Calculated properties

Calculations on Zn4GaAl4 (I4/mmm, tetragonal) with r²SCAN yield a field gradient Vzz (Zn) of 0.64 ×10²¹ V/m², a field gradient's asymmetry (Zn) of 0.72, a quadrupole coupling size (Zn) of 1.88 MHz, a highest NQR line (Zn) of 0.523 MHz, a field gradient Vzz (Ga) of -2.35 ×10²¹ V/m² and a field gradient's asymmetry (Ga) of 0.00.

With HSE, we obtain for Bi2NiRuO8 (Cmmm) a sizes of the largest moments within atomic spheres (Ni) of 1.68 μB and a sizes of the largest moments within atomic spheres (Ru) of 1.23 μB.

Calculations on Li2NbO3 (Immm, orthorhombic) with r²SCAN yield a field gradient Vzz (Li) of -0.10 ×10²¹ V/m², a field gradient's asymmetry (Li) of 0.01, a quadrupole coupling size (Li) of 0.097 MHz, a highest NQR line (Li) of 0.048 MHz, a field gradient Vzz (Nb) of -2.87 ×10²¹ V/m² and a field gradient's asymmetry (Nb) of 0.70.

Calculations on Hf2NiAsP (P6_3/mmc, hexagonal) with r²SCAN yield a shear modulus of 80.8 GPa, a Young's modulus of 208 GPa, a Poisson ratio of 0.29, a density of 10.6 g/cm³, a hydrostatic bulk modulus of 160 GPa and a universal anisotropy index of 0.26.

With r²SCAN, we obtain for CuPdTe2 (C2/m, monoclinic) an interband ε2 (0.5 eV) of 63, an interband ε2 (0.75 eV) of 45, an interband ε2 (1 eV) of 34, an interband ε2 (1.25 eV) of 27, an interband ε2 (1.5 eV) of 22 and an interband ε2 (2 eV) of 13.

Calculations on K2AgVSe4 (Fddd, orthorhombic) with r2SCAN+rVV10 yield an energy above hull of 0.0 meV/atom, a cohesive energy of 3.58 eV/atom and a density of 4.10 g/cm³.

With r²SCAN, we obtain for Hf6IrSe2 (P-62m, hexagonal) a nearest neighbours (Hf–Ir) of 2.62 Å and a nearest neighbours (Hf–Se) of 2.84 Å.

Calculations on FeZrBr7 (Pc, monoclinic) with r2SCAN+U+rVV10 shifted to the HSE06 gap yield a refractive index at long wavelengths of 1.98, an electronic permittivity of 3.93, a refractive index at 589 nm of 2.12, a birefringence at long wavelengths of 0.069, a birefringence at 589 nm of 0.106 and an onset of direct absorption at 1 per μm of 2.75 eV.

Calculations on YPtZnAl2 (I4mm) with r²SCAN yield a colour CIELAB (L*) of 79, a colour CIELAB (a*) of 2, a colour CIELAB (b*) of 2 and a colour CIELAB (C*) of 3.

Calculations on CaIrZnSn (C2/m, monoclinic) with r²SCAN yield a nearest neighbours (Ir–Zn) of 2.52 Å, a nearest neighbours (Ir–Sn) of 2.68 Å and a nearest neighbours (Ca–Ir) of 3.01 Å.

Calculations on C17H19Co (P21) with HSE yield a calculated band gap of 3.49 eV.

Calculations on ScNiAl3 (P21/m) with r²SCAN yield an absorption of a small sphere in water (400 to 700 nm) of 14 μm²/μm³ and an absorption of a small sphere in water (700 to 1350 nm) of 5.8 μm²/μm³.